Q: What does DFT (r2SCAN) give for vacancy-mediated Fe diffusion in titanium (P6_3/mmc, hexagonal) (substitutional on the Ti site, paired with V_Ti)?
A: The Fe magnetic moment at the saddle point is 2.55 μB, the V_rel (saddle point) is -11.2 Å³ and the nearest iron-titanium distance at the transition state is 2.39 angstrom.

Q: What does DFT-PBEsol give for iron as a solute on the (111) face of platinum (Fm-3m, cubic) (Fe adatom in a terrace hcp hollow of the unreconstructed stepped (332) surface, 12.8 Å terraces separated by close-packed B steps with triangular microfacets, one adatom per 8.3 Å of step)?
A: The atomic magnetic moment of iron is 3.3 μB.

Task: estimate the optB86b-vdW on r2SCAN geometries result for vacancy-mediated Fe diffusion in wolfram (Pm-3n, cubic) (substitutional on the W site, paired with V_W).
Answer: magnetic moment of the iron atom in the minimum-energy configuration 1.48 μB